Relaxed structures from a DFT study of C on Si's site at the Si core of the basal 30° Shockley partial in SiC (P63mc)

They can include metastable forms and reference structures, such as a clean host or a free molecule. Learned potentials proposed many of the starting structures, and made any amorphous part.

The defect in the perfect supercell (C449Si447, charge +2), relaxed in r2SCAN:
896
Lattice="18.6574 -20.1532 -1.5388 18.6574 20.1532 1.5388 0 0 12.3107" pbc="T T T"
Si 17.774 -17.651 0.001
C 17.771 -15.753 0
Si 15.994 -15.122 -0.001
Si 21.32 -15.124 -0.001
C 15.994 -13.232 0.001
C 21.322 -13.234 0.001
Si 14.216 -12.598 0
Si 19.546 -12.601 0
Si 24.876 -12.598 0
C 14.216 -10.704 0.001
C 19.546 -10.706 0.001
C 24.877 -10.704 0.001
Si 10.661 -10.077 0.002
Si 15.993 -10.08 0.002
Si 21.323 -10.08 0.002
Si 26.655 -10.078 0.001
C 10.659 -8.188 0.001
C 15.992 -8.191 0.001
C 21.323 -8.191 0
C 26.655 -8.19 0
Si 7.102 -7.553 0.002
Si 12.437 -7.558 0.002
Si 17.769 -7.559 0.001
Si 23.101 -7.559 0.001
Si 28.433 -7.557 0.001
C 7.096 -5.659 0.002
C 12.434 -5.663 0.001
C 17.768 -5.665 0
C 23.101 -5.664 0
C 28.433 -5.663 0
Si 5.315 -5.032 0.002
Si 10.656 -5.038 0
Si 15.99 -5.04 0
Si 21.323 -5.04 -0.001
Si 26.656 -5.039 -0.001
Si 31.988 -5.038 0
C 10.654 -3.15 0.002
C 15.99 -3.151 0.001
C 21.324 -3.152 0
C 26.657 -3.151 0
C 31.991 -3.15 0.001
C 5.291 -3.147 0.016
Si 3.497 -2.511 0.012
Si 8.875 -2.519 0.002
Si 14.212 -2.519 0
Si 19.546 -2.52 0
Si 24.879 -2.52 0
Si 30.213 -2.519 -0.001
C 3.55 -0.626 -0.004
C 8.881 -0.625 0.002
C 14.214 -0.625 0.001
C 19.546 -0.625 0.001
C 24.879 -0.625 0.001
C 30.211 -0.625 0.001
C 35.536 -0.626 0.005
Si 5.326 -0.003 0.002
Si 10.659 -0.001 0.002
Si 15.991 -0.001 0.002
Si 21.324 -0.001 0.001
Si 26.656 -0.001 0.001
Si 31.988 -0.001 0.002
C 18.667 -18.304 1.525
Si 20.434 -17.651 1.537
C 20.434 -15.753 1.538
C 15.104 -15.743 1.539
Si 18.659 -15.124 1.536
C 13.327 -13.229 1.539
C 18.658 -13.234 1.539
C 23.987 -13.232 1.538
Si 16.881 -12.6 1.538
Si 22.21 -12.6 1.538
C 11.549 -10.702 1.54
C 16.881 -10.705 1.54
C 22.212 -10.705 1.539
Si 13.327 -10.079 1.54
Si 18.658 -10.08 1.54
Si 23.989 -10.079 1.54
C 7.992 -8.186 1.539
C 13.325 -8.19 1.539
C 18.657 -8.192 1.539
C 23.989 -8.191 1.539
C 29.321 -8.189 1.539
Si 9.77 -7.556 1.54
Si 15.103 -7.559 1.54
Si 20.435 -7.559 1.54
Si 25.767 -7.558 1.54
C 9.766 -5.662 1.539
C 15.101 -5.664 1.539
C 20.434 -5.665 1.539
C 25.767 -5.664 1.539
C 31.099 -5.662 1.539
Si 7.987 -5.036 1.539
Si 13.323 -5.039 1.538
Si 18.657 -5.04 1.538
Si 23.989 -5.04 1.538
Si 29.322 -5.039 1.538
C 13.323 -3.151 1.54
C 18.657 -3.152 1.54
C 23.99 -3.151 1.539
C 29.324 -3.151 1.539
C 7.982 -3.149 1.54
Si 6.2 -2.518 1.539
Si 11.545 -2.519 1.539
Si 16.879 -2.52 1.539
Si 22.212 -2.52 1.539
Si 27.546 -2.519 1.539
Si 32.877 -2.518 1.538
C 0.889 -0.829 1.539
C 6.214 -0.625 1.54
C 11.547 -0.625 1.54
C 16.88 -0.625 1.54
C 22.212 -0.625 1.54
C 27.545 -0.625 1.54
C 32.875 -0.625 1.539
Si 2.647 -0.056 1.541
Si 7.992 -0.001 1.541
Si 13.325 -0.001 1.541
Si 18.658 -0.001 1.54
Si 23.99 -0.001 1.54
Si 29.322 -0.001 1.54
Si 34.651 0.002 1.54
C 2.648 1.85 1.539
C 7.993 1.886 1.539
C 13.325 1.888 1.539
C 18.657 1.888 1.539
C 23.989 1.888 1.539
C 29.32 1.887 1.539
C 34.65 1.886 1.539
Si 4.432 2.501 1.54
Si 9.771 2.519 1.54
Si 15.103 2.52 1.54
Si 20.435 2.52 1.54
Si 25.766 2.519 1.54
Si 31.097 2.519 1.54
C 4.436 4.4 1.539
C 9.772 4.413 1.539
C 15.103 4.414 1.539
C 20.434 4.414 1.539
C 25.765 4.414 1.539
C 31.096 4.412 1.539
Si 7.995 5.036 1.538
Si 13.326 5.039 1.538
Si 18.657 5.039 1.538
Si 23.988 5.039 1.538
Si 29.319 5.038 1.538
C 7.996 6.925 1.54
C 13.328 6.928 1.539
C 18.658 6.928 1.539
C 23.988 6.927 1.54
C 29.319 6.926 1.54
Si 11.55 7.558 1.539
Si 16.881 7.56 1.539
Si 22.211 7.559 1.539
Si 27.541 7.558 1.539
C 11.552 9.453 1.54
C 16.882 9.454 1.54
C 22.21 9.454 1.54
C 27.541 9.453 1.54
Si 13.329 10.078 1.54
Si 18.658 10.079 1.54
Si 23.986 10.081 1.542
C 13.33 11.966 1.539
C 18.659 11.967 1.541
C 23.982 11.972 1.543
Si 15.107 12.599 1.541
Si 20.434 12.598 1.541
C 15.108 14.492 1.54
C 20.434 14.49 1.539
Si 18.679 15.15 1.573
Si 16.92 17.643 1.578
Si 18.668 20.097 1.556
C 18.757 17.07 1.708
Si 17.776 -17.653 3.071
C 17.773 -15.754 3.073
Si 15.995 -15.122 3.076
Si 21.322 -15.122 3.076
C 15.994 -13.233 3.078
C 21.322 -13.233 3.077
Si 14.216 -12.599 3.077
Si 19.546 -12.601 3.077
Si 24.876 -12.598 3.077
C 14.216 -10.704 3.078
C 19.546 -10.706 3.078
C 24.877 -10.704 3.078
Si 10.661 -10.077 3.079
Si 15.993 -10.079 3.079
Si 21.323 -10.08 3.079
Si 26.655 -10.078 3.079
C 10.659 -8.188 3.078
C 15.991 -8.191 3.078
C 21.323 -8.191 3.078
C 26.655 -8.19 3.078
Si 7.102 -7.553 3.078
Si 12.437 -7.558 3.079
Si 17.769 -7.559 3.079
Si 23.101 -7.559 3.079
Si 28.433 -7.557 3.079
C 7.096 -5.659 3.076
C 12.434 -5.663 3.078
C 17.768 -5.665 3.078
C 23.101 -5.664 3.078
C 28.433 -5.663 3.078
Si 5.315 -5.032 3.075
Si 10.656 -5.038 3.077
Si 15.99 -5.04 3.077
Si 21.323 -5.04 3.077
Si 26.656 -5.039 3.077
Si 31.988 -5.038 3.077
C 10.654 -3.15 3.078
C 15.99 -3.151 3.078
C 21.324 -3.152 3.078
C 26.657 -3.151 3.078
C 31.991 -3.15 3.077
C 5.29 -3.147 3.064
Si 3.497 -2.511 3.065
Si 8.875 -2.519 3.076
Si 14.212 -2.519 3.078
Si 19.546 -2.52 3.078
Si 24.879 -2.52 3.078
Si 30.213 -2.519 3.078
C 3.55 -0.626 3.083
C 8.881 -0.625 3.078
C 14.214 -0.625 3.079
C 19.546 -0.625 3.079
C 24.879 -0.625 3.079
C 30.211 -0.625 3.078
C 35.537 -0.626 3.074
Si 5.326 -0.003 3.08
Si 10.659 -0.001 3.079
Si 15.991 -0.001 3.079
Si 21.324 -0.001 3.079
Si 26.656 -0.001 3.079
Si 31.988 -0.001 3.079
C 5.327 1.883 3.078
C 10.66 1.887 3.078
C 15.991 1.888 3.078
C 21.323 1.888 3.078
C 26.655 1.887 3.078
C 31.986 1.887 3.078
Si 7.105 2.517 3.078
Si 12.437 2.519 3.079
Si 17.769 2.52 3.079
Si 23.1 2.519 3.079
Si 28.432 2.519 3.079
Si 33.763 2.517 3.079
C 7.106 4.411 3.078
C 12.438 4.414 3.078
C 17.769 4.414 3.078
C 23.1 4.414 3.078
C 28.431 4.413 3.078
Si 5.327 5.032 3.076
Si 10.661 5.038 3.077
Si 15.992 5.039 3.077
Si 21.322 5.039 3.077
Si 26.653 5.038 3.077
Si 31.985 5.036 3.077
C 10.662 6.926 3.078
C 15.993 6.928 3.078
C 21.323 6.927 3.078
C 26.653 6.927 3.078
Si 8.885 7.557 3.077
Si 14.216 7.559 3.078
Si 19.546 7.559 3.077
Si 24.876 7.559 3.078
Si 30.207 7.557 3.077
C 8.886 9.451 3.078
C 14.217 9.453 3.079
C 19.546 9.453 3.079
C 24.875 9.454 3.078
Si 10.663 10.076 3.079
Si 15.994 10.079 3.079
Si 21.322 10.078 3.079
Si 26.652 10.078 3.079
C 15.995 11.967 3.078
C 21.319 11.966 3.078
Si 12.441 12.597 3.079
Si 17.772 12.599 3.079
Si 23.087 12.611 3.079
C 17.771 14.49 3.078
C 23.071 14.518 3.078
Si 15.995 15.115 3.077
Si 21.28 15.149 3.077
C 15.993 17.001 3.078
C 21.125 17.07 3.078
C 19.546 17.627 3.076
C 18.756 17.07 4.449
C 18.66 -18.271 4.616
Si 20.436 -17.636 4.618
C 15.106 -15.743 4.616
C 20.435 -15.743 4.617
Si 18.658 -15.123 4.614
C 13.328 -13.229 4.617
C 18.657 -13.233 4.616
C 23.988 -13.229 4.617
Si 16.881 -12.599 4.616
Si 22.211 -12.599 4.616
C 11.549 -10.702 4.617
C 16.881 -10.705 4.617
C 22.212 -10.704 4.617
Si 13.327 -10.078 4.618
Si 18.658 -10.08 4.618
Si 23.989 -10.079 4.618
C 7.992 -8.187 4.616
C 13.325 -8.19 4.617
C 18.657 -8.191 4.617
C 23.989 -8.191 4.617
C 29.322 -8.188 4.617
Si 9.77 -7.557 4.617
Si 15.103 -7.559 4.618
Si 20.435 -7.559 4.618
Si 25.767 -7.558 4.618
C 9.766 -5.662 4.616
C 15.101 -5.664 4.617
C 20.434 -5.665 4.617
C 25.767 -5.664 4.617
C 31.101 -5.662 4.617
Si 7.987 -5.038 4.614
Si 13.323 -5.039 4.616
Si 18.656 -5.04 4.616
Si 23.989 -5.04 4.616
Si 29.323 -5.039 4.616
C 13.323 -3.151 4.617
C 18.657 -3.152 4.617
C 23.991 -3.151 4.617
C 29.325 -3.151 4.617
C 7.98 -3.15 4.612
Si 6.198 -2.518 4.609
Si 11.544 -2.519 4.616
Si 16.879 -2.52 4.617
Si 22.212 -2.52 4.616
Si 27.546 -2.519 4.617
Si 32.893 -2.517 4.606
C 0.894 -0.626 4.619
C 6.214 -0.626 4.616
C 11.547 -0.625 4.617
C 16.88 -0.625 4.617
C 22.212 -0.625 4.617
C 27.545 -0.625 4.617
C 32.878 -0.625 4.615
Si 2.666 0.002 4.62
Si 7.993 -0.002 4.618
Si 13.325 -0.001 4.618
Si 18.658 -0.001 4.618
Si 23.99 -0.001 4.618
Si 29.323 -0.001 4.618
Si 34.654 -0.003 4.615
C 2.666 1.886 4.618
C 7.993 1.886 4.617
C 13.325 1.888 4.617
C 18.657 1.888 4.617
C 23.989 1.888 4.617
C 29.321 1.887 4.617
C 34.652 1.883 4.615
Si 4.442 2.517 4.618
Si 9.771 2.519 4.618
Si 15.103 2.52 4.618
Si 20.435 2.52 4.618
Si 25.766 2.519 4.618
Si 31.098 2.519 4.618
C 4.442 4.41 4.617
C 9.772 4.413 4.617
C 15.103 4.414 4.617
C 20.434 4.414 4.617
C 25.765 4.414 4.617
C 31.097 4.412 4.617
Si 7.995 5.037 4.616
Si 13.326 5.039 4.616
Si 18.657 5.039 4.616
Si 23.988 5.039 4.616
Si 29.319 5.037 4.616
C 7.996 6.925 4.617
C 13.328 6.927 4.617
C 18.658 6.928 4.617
C 23.988 6.927 4.617
C 29.319 6.926 4.617
Si 11.55 7.558 4.617
Si 16.881 7.56 4.617
Si 22.211 7.559 4.616
Si 27.541 7.558 4.616
C 11.552 9.453 4.617
C 16.882 9.454 4.617
C 22.21 9.454 4.617
C 27.541 9.453 4.617
Si 13.329 10.078 4.618
Si 18.658 10.079 4.618
Si 23.986 10.081 4.616
C 13.33 11.966 4.617
C 18.659 11.967 4.615
C 23.982 11.972 4.614
Si 15.107 12.599 4.617
Si 20.434 12.599 4.617
C 15.108 14.492 4.616
C 20.434 14.49 4.617
Si 18.679 15.15 4.581
Si 16.92 17.642 4.577
Si 18.668 20.097 4.603
Si 17.777 12.613 6.147
C 17.785 14.52 6.135
Si 16.004 15.122 6.147
C 16.029 17.008 6.135
Si 19.562 17.642 6.108
Si 17.771 -17.638 6.157
C 17.77 -15.744 6.156
Si 15.993 -15.119 6.155
Si 21.323 -15.118 6.155
C 15.993 -13.23 6.156
C 21.323 -13.23 6.156
Si 14.216 -12.597 6.155
Si 19.545 -12.601 6.155
Si 24.876 -12.597 6.155
C 14.215 -10.703 6.156
C 19.546 -10.706 6.156
C 24.878 -10.703 6.156
Si 10.661 -10.077 6.157
Si 15.992 -10.079 6.157
Si 21.323 -10.08 6.157
Si 26.655 -10.077 6.157
C 10.659 -8.189 6.155
C 15.991 -8.191 6.156
C 21.323 -8.192 6.156
C 26.656 -8.189 6.156
Si 7.106 -7.557 6.156
Si 12.436 -7.558 6.156
Si 17.769 -7.559 6.157
Si 23.101 -7.559 6.157
Si 28.434 -7.557 6.157
C 7.104 -5.663 6.155
C 12.434 -5.663 6.155
C 17.767 -5.665 6.156
C 23.101 -5.665 6.156
C 28.435 -5.663 6.156
Si 5.327 -5.038 6.155
Si 10.656 -5.039 6.154
Si 15.99 -5.04 6.155
Si 21.323 -5.04 6.155
Si 26.657 -5.039 6.155
Si 31.994 -5.037 6.153
C 5.325 -3.151 6.156
C 10.653 -3.151 6.154
C 15.99 -3.151 6.156
C 21.323 -3.152 6.156
C 26.659 -3.151 6.157
C 32.002 -3.149 6.151
Si 3.55 -2.518 6.155
Si 8.874 -2.519 6.153
Si 14.211 -2.52 6.155
Si 19.546 -2.52 6.155
Si 24.88 -2.52 6.155
Si 30.219 -2.519 6.153
C 3.553 -0.625 6.156
C 8.881 -0.625 6.156
C 14.213 -0.625 6.156
C 19.546 -0.625 6.156
C 24.879 -0.625 6.156
C 30.213 -0.625 6.155
C 35.542 -0.625 6.154
Si 0.004 -0.004 6.156
Si 5.329 -0.001 6.157
Si 10.659 -0.001 6.157
Si 15.991 -0.001 6.157
Si 21.324 -0.001 6.157
Si 26.657 -0.001 6.157
Si 31.99 -0.002 6.156
C 5.33 1.887 6.156
C 10.659 1.887 6.156
C 15.991 1.888 6.156
C 21.323 1.888 6.156
C 26.655 1.887 6.156
C 31.988 1.886 6.155
Si 7.107 2.519 6.157
Si 12.437 2.519 6.157
Si 17.769 2.52 6.157
Si 23.1 2.519 6.157
Si 28.432 2.519 6.157
Si 33.765 2.517 6.156
C 7.107 4.412 6.156
C 12.438 4.414 6.156
C 17.769 4.415 6.156
C 23.1 4.414 6.155
C 28.431 4.413 6.156
Si 5.33 5.036 6.155
Si 10.661 5.038 6.155
Si 15.992 5.039 6.155
Si 21.322 5.039 6.155
Si 26.653 5.038 6.155
Si 31.985 5.036 6.155
C 10.662 6.926 6.156
C 15.993 6.928 6.156
C 21.323 6.928 6.156
C 26.653 6.927 6.156
Si 8.884 7.557 6.155
Si 14.216 7.56 6.155
Si 19.546 7.56 6.155
Si 24.876 7.559 6.154
Si 30.207 7.557 6.155
C 8.886 9.451 6.156
C 14.219 9.456 6.156
C 19.546 9.455 6.156
C 24.875 9.455 6.155
Si 10.664 10.077 6.157
Si 15.996 10.082 6.157
Si 21.323 10.079 6.157
Si 26.652 10.078 6.156
C 15.999 11.974 6.154
C 21.322 11.967 6.155
Si 12.442 12.598 6.157
Si 23.098 12.598 6.157
C 23.096 14.491 6.156
Si 21.321 15.115 6.155
C 21.323 17 6.159
C 18.66 -18.271 7.695
Si 20.436 -17.636 7.695
C 15.106 -15.743 7.695
C 20.435 -15.743 7.694
Si 18.658 -15.123 7.696
C 13.327 -13.229 7.695
C 18.657 -13.233 7.696
C 23.988 -13.229 7.695
Si 16.881 -12.599 7.694
Si 22.211 -12.599 7.695
C 11.549 -10.702 7.695
C 16.881 -10.705 7.695
C 22.212 -10.704 7.695
Si 13.327 -10.078 7.696
Si 18.658 -10.08 7.696
Si 23.989 -10.079 7.696
C 7.994 -8.188 7.695
C 13.325 -8.19 7.695
C 18.657 -8.191 7.695
C 23.989 -8.191 7.695
C 29.323 -8.188 7.695
Si 9.771 -7.557 7.696
Si 15.103 -7.559 7.695
Si 20.435 -7.559 7.695
Si 25.767 -7.558 7.695
C 9.769 -5.663 7.695
C 15.101 -5.664 7.694
C 20.434 -5.665 7.694
C 25.767 -5.664 7.694
C 31.105 -5.66 7.694
Si 7.992 -5.039 7.694
Si 13.323 -5.039 7.694
Si 18.656 -5.04 7.694
Si 23.989 -5.04 7.694
Si 29.326 -5.038 7.694
C 7.99 -3.151 7.695
C 13.321 -3.151 7.695
C 18.657 -3.152 7.695
C 23.99 -3.152 7.695
C 29.331 -3.15 7.695
Si 6.215 -2.519 7.694
Si 11.543 -2.519 7.694
Si 16.879 -2.52 7.694
Si 22.212 -2.52 7.694
Si 27.549 -2.519 7.694
Si 32.885 -2.518 7.694
C 0.89 -0.626 7.695
C 6.217 -0.625 7.695
C 11.546 -0.625 7.695
C 16.88 -0.625 7.695
C 22.212 -0.625 7.695
C 27.546 -0.625 7.695
C 32.878 -0.625 7.695
Si 2.666 -0.001 7.696
Si 7.994 -0.001 7.696
Si 13.325 -0.001 7.696
Si 18.658 -0.001 7.696
Si 23.99 -0.001 7.696
Si 29.324 -0.001 7.696
Si 34.655 -0.002 7.696
C 2.666 1.886 7.695
C 7.995 1.887 7.695
C 13.325 1.888 7.695
C 18.657 1.888 7.695
C 23.989 1.888 7.695
C 29.322 1.887 7.694
C 34.652 1.885 7.694
Si 4.443 2.518 7.695
Si 9.772 2.519 7.696
Si 15.103 2.52 7.696
Si 20.434 2.52 7.695
Si 25.766 2.519 7.695
Si 31.099 2.518 7.695
C 4.442 4.412 7.694
C 9.773 4.413 7.695
C 15.103 4.414 7.695
C 20.434 4.414 7.694
C 25.765 4.414 7.694
C 31.097 4.412 7.694
Si 7.995 5.037 7.694
Si 13.326 5.039 7.694
Si 18.657 5.04 7.694
Si 23.988 5.039 7.693
Si 29.32 5.037 7.694
C 7.996 6.925 7.695
C 13.328 6.928 7.695
C 18.658 6.929 7.695
C 23.988 6.927 7.694
C 29.319 6.926 7.695
Si 11.55 7.559 7.694
Si 16.881 7.561 7.694
Si 22.211 7.559 7.694
Si 27.541 7.558 7.694
C 11.552 9.453 7.695
C 16.882 9.456 7.695
C 22.21 9.453 7.695
C 27.541 9.453 7.695
Si 13.33 10.079 7.696
Si 18.657 10.083 7.694
Si 23.987 10.078 7.695
C 13.332 11.968 7.694
C 18.657 11.975 7.691
C 23.986 11.965 7.694
Si 15.11 12.602 7.694
Si 20.436 12.599 7.695
C 15.116 14.497 7.691
C 20.437 14.492 7.694
Si 18.664 15.123 7.687
C 18.666 17.008 7.668
Si 16.892 17.637 7.686
Si 17.776 -17.653 9.242
C 17.773 -15.754 9.238
Si 15.995 -15.122 9.234
Si 21.322 -15.122 9.234
C 15.994 -13.233 9.234
C 21.322 -13.233 9.234
Si 14.216 -12.599 9.233
Si 19.545 -12.601 9.233
Si 24.876 -12.598 9.234
C 14.215 -10.704 9.234
C 19.546 -10.706 9.234
C 24.877 -10.704 9.234
Si 10.661 -10.077 9.235
Si 15.993 -10.08 9.235
Si 21.323 -10.08 9.235
Si 26.655 -10.078 9.235
C 10.659 -8.189 9.234
C 15.991 -8.191 9.234
C 21.323 -8.191 9.233
C 26.656 -8.189 9.233
Si 7.106 -7.557 9.235
Si 12.436 -7.558 9.235
Si 17.769 -7.559 9.234
Si 23.101 -7.559 9.234
Si 28.434 -7.557 9.234
C 7.104 -5.663 9.234
C 12.434 -5.663 9.234
C 17.767 -5.665 9.233
C 23.101 -5.665 9.233
C 28.435 -5.663 9.233
Si 5.327 -5.038 9.233
Si 10.656 -5.039 9.234
Si 15.99 -5.04 9.233
Si 21.323 -5.04 9.232
Si 26.657 -5.039 9.232
Si 31.994 -5.037 9.234
C 5.325 -3.151 9.234
C 10.653 -3.151 9.236
C 15.99 -3.151 9.234
C 21.323 -3.152 9.233
C 26.659 -3.151 9.233
C 32.002 -3.149 9.239
Si 3.55 -2.518 9.233
Si 8.874 -2.519 9.236
Si 14.211 -2.52 9.233
Si 19.546 -2.52 9.233
Si 24.88 -2.52 9.232
Si 30.219 -2.519 9.235
C 3.553 -0.625 9.234
C 8.881 -0.625 9.235
C 14.213 -0.625 9.234
C 19.546 -0.625 9.234
C 24.879 -0.625 9.233
C 30.213 -0.625 9.234
C 35.542 -0.625 9.235
Si 0.004 -0.004 9.236
Si 5.329 -0.001 9.235
Si 10.659 -0.001 9.235
Si 15.991 -0.001 9.235
Si 21.324 -0.001 9.235
Si 26.657 -0.001 9.234
Si 31.99 -0.002 9.235
C 5.33 1.887 9.233
C 10.659 1.887 9.234
C 15.991 1.888 9.234
C 21.323 1.888 9.233
C 26.655 1.887 9.233
C 31.988 1.886 9.234
Si 7.107 2.519 9.235
Si 12.437 2.519 9.235
Si 17.769 2.52 9.234
Si 23.1 2.52 9.234
Si 28.432 2.519 9.234
Si 33.765 2.517 9.235
C 7.107 4.412 9.233
C 12.438 4.414 9.234
C 17.769 4.415 9.233
C 23.1 4.414 9.233
C 28.431 4.413 9.233
Si 5.33 5.036 9.233
Si 10.661 5.038 9.233
Si 15.992 5.04 9.233
Si 21.322 5.039 9.232
Si 26.654 5.038 9.232
Si 31.985 5.036 9.233
C 10.662 6.927 9.234
C 15.993 6.929 9.234
C 21.322 6.928 9.234
C 26.654 6.926 9.234
Si 8.885 7.557 9.233
Si 14.216 7.56 9.233
Si 19.545 7.562 9.233
Si 24.876 7.559 9.233
Si 30.207 7.557 9.233
C 8.886 9.452 9.234
C 14.218 9.455 9.234
C 19.544 9.458 9.234
C 24.876 9.453 9.234
Si 10.664 10.077 9.235
Si 15.994 10.081 9.235
Si 21.323 10.079 9.235
Si 26.653 10.077 9.235
C 15.996 11.971 9.233
C 21.322 11.966 9.233
Si 12.444 12.598 9.234
Si 17.773 12.605 9.234
Si 23.099 12.597 9.234
C 17.777 14.5 9.233
C 23.099 14.49 9.233
Si 16 15.12 9.232
Si 21.323 15.115 9.232
C 16.006 17.007 9.233
C 21.323 17.002 9.234
Si 19.55 17.637 9.232
C 18.667 -18.304 10.786
Si 20.433 -17.651 10.776
C 20.434 -15.753 10.773
C 15.104 -15.743 10.772
Si 18.659 -15.124 10.773
C 13.327 -13.229 10.773
C 18.658 -13.234 10.773
C 23.987 -13.232 10.774
Si 16.881 -12.6 10.772
Si 22.21 -12.6 10.772
C 11.549 -10.702 10.773
C 16.881 -10.705 10.773
C 22.212 -10.705 10.773
Si 13.327 -10.079 10.774
Si 18.658 -10.08 10.774
Si 23.989 -10.079 10.774
C 7.992 -8.187 10.774
C 13.325 -8.19 10.772
C 18.657 -8.192 10.772
C 23.989 -8.191 10.772
C 29.322 -8.188 10.772
Si 9.77 -7.557 10.774
Si 15.103 -7.559 10.773
Si 20.435 -7.559 10.773
Si 25.767 -7.558 10.773
C 9.766 -5.662 10.773
C 15.101 -5.664 10.772
C 20.434 -5.665 10.772
C 25.767 -5.664 10.772
C 31.101 -5.662 10.772
Si 7.987 -5.038 10.774
Si 13.323 -5.039 10.772
Si 18.656 -5.04 10.771
Si 23.989 -5.04 10.771
Si 29.323 -5.039 10.771
C 13.323 -3.151 10.773
C 18.657 -3.152 10.772
C 23.991 -3.151 10.772
C 29.325 -3.151 10.772
C 7.98 -3.15 10.778
Si 6.198 -2.518 10.779
Si 11.544 -2.519 10.773
Si 16.879 -2.52 10.772
Si 22.212 -2.52 10.771
Si 27.546 -2.519 10.771
Si 32.893 -2.517 10.782
C 0.894 -0.626 10.771
C 6.214 -0.626 10.774
C 11.547 -0.625 10.773
C 16.88 -0.625 10.773
C 22.212 -0.625 10.773
C 27.545 -0.625 10.772
C 32.878 -0.625 10.774
Si 2.666 0.002 10.772
Si 7.993 -0.002 10.774
Si 13.325 -0.001 10.774
Si 18.658 -0.001 10.773
Si 23.99 -0.001 10.773
Si 29.323 -0.001 10.773
Si 34.654 -0.003 10.776
C 2.666 1.886 10.771
C 7.993 1.886 10.773
C 13.325 1.888 10.773
C 18.657 1.888 10.772
C 23.989 1.888 10.772
C 29.321 1.887 10.772
C 34.652 1.883 10.774
Si 4.442 2.517 10.773
Si 9.771 2.519 10.774
Si 15.103 2.52 10.773
Si 20.435 2.52 10.773
Si 25.766 2.519 10.773
Si 31.098 2.519 10.773
C 4.442 4.41 10.772
C 9.772 4.413 10.773
C 15.103 4.414 10.772
C 20.434 4.414 10.772
C 25.765 4.414 10.772
C 31.097 4.412 10.772
Si 7.995 5.037 10.772
Si 13.326 5.039 10.772
Si 18.657 5.04 10.771
Si 23.988 5.039 10.771
Si 29.319 5.037 10.771
C 7.996 6.925 10.773
C 13.328 6.928 10.773
C 18.658 6.928 10.772
C 23.988 6.927 10.773
C 29.319 6.926 10.773
Si 11.551 7.559 10.772
Si 16.881 7.561 10.772
Si 22.211 7.559 10.772
Si 27.541 7.558 10.772
C 11.553 9.453 10.773
C 16.882 9.456 10.773
C 22.21 9.454 10.773
C 27.541 9.453 10.773
Si 13.33 10.079 10.774
Si 18.657 10.083 10.775
Si 23.987 10.078 10.774
C 13.332 11.968 10.773
C 18.657 11.975 10.776
C 23.986 11.965 10.773
Si 15.11 12.602 10.774
Si 20.436 12.599 10.773
C 15.116 14.497 10.776
C 20.437 14.492 10.772
Si 18.664 15.123 10.778
C 18.666 17.008 10.799
Si 16.892 17.637 10.779
C 5.327 1.883 12.311
C 10.66 1.887 12.311
C 15.991 1.888 12.311
C 21.323 1.888 12.311
C 26.655 1.887 12.311
C 31.986 1.887 12.311
Si 7.105 2.517 12.313
Si 12.437 2.519 12.312
Si 17.769 2.52 12.312
Si 23.1 2.519 12.312
Si 28.432 2.519 12.312
Si 33.763 2.517 12.312
C 7.106 4.411 12.311
C 12.438 4.414 12.311
C 17.769 4.415 12.311
C 23.1 4.414 12.311
C 28.431 4.413 12.311
Si 5.327 5.032 12.311
Si 10.66 5.038 12.31
Si 15.992 5.039 12.31
Si 21.322 5.039 12.31
Si 26.653 5.038 12.31
Si 31.985 5.036 12.31
C 10.662 6.926 12.311
C 15.993 6.928 12.311
C 21.323 6.928 12.311
C 26.653 6.927 12.311
Si 8.885 7.557 12.311
Si 14.216 7.56 12.311
Si 19.546 7.56 12.31
Si 24.876 7.56 12.311
Si 30.207 7.557 12.311
C 8.886 9.451 12.312
C 14.219 9.456 12.312
C 19.546 9.455 12.311
C 24.875 9.455 12.313
Si 10.664 10.077 12.312
Si 15.996 10.082 12.313
Si 21.323 10.079 12.312
Si 26.652 10.078 12.313
C 15.999 11.974 12.313
C 21.322 11.967 12.312
Si 12.442 12.598 12.312
Si 17.777 12.613 12.321
Si 23.098 12.598 12.312
C 17.785 14.52 12.331
C 23.096 14.491 12.31
Si 16.004 15.122 12.318
Si 21.321 15.115 12.31
C 16.029 17.008 12.333
C 21.323 17 12.309
Si 19.562 17.643 12.357
